Computed values

ordered SrHf0.5Zr0.5O3 [No. 12]
functional: PBE
energy of mixing from SrZrO3 and SrHfO3 in the Imma structure: 0.264 meV/atom

Cl2 Li5 N1 [No. 166], O replacing N, 1 out of 4
functional: PBE0
computed gap between filled and empty levels: 0.000 eV